Simulation summary

1. LiGdW2O8 (P2/c): HSE06 V/N 11.8 Å³/atom
2. Bi3SbI2Br2 (Cm): r2SCAN with spin-orbit coupling VBM spin splitting (r2SCAN) 17 meV, α_R (VBM, r2SCAN) 0.77 eV Å, proportion of spin along one axis at the top of the valence band (r2SCAN meta-GGA) 91 %, conduction-band-edge spin splitting calculated with r²SCAN 40 meV, Rashba coupling strength α_R at the bottom of the conduction band in r2SCAN 1.35 eV Å